{"formula": "MgSiO3", "sg": "C2/m", "case": "(100)-oriented surface, 5.2 Å thick", "xc": "GGA-PBE", "computed smallest valence-to-conduction band gap at the same k-point [eV]": 2.977, "expt.": "bulk MgSiO3 (enstatite, Pbca): band gap = 8.8 eV (300 K, normal-incidence specular reflectance)"}
{"formula": "Sn2MgO3", "sg": "Cmme", "xc": "rev-vdW-DF2", "lattice parameter along the a axis [Å]": 5.495, "b-axis length [Å]": 16.41, "length of lattice vector c [Å]": 4.811, "volumetric mass density [g cm⁻³]": 4.742, "nearest-neighbor distance averaged over all atoms [Å]": 2.115, "average interlayer distance d [Å]": 4.811}
{"formula": "wurtzite BP", "case": "(10-10)-oriented surface, 16.5 Å thick", "xc": "PBE+D4", "electron affinity χ [eV]": 4.50}
{"formula": "TiNbGe2", "sg": "Cmmm", "case": "(010) surface, 7.0 Å film", "xc": "PW91", "work function Φ [eV]": 3.99}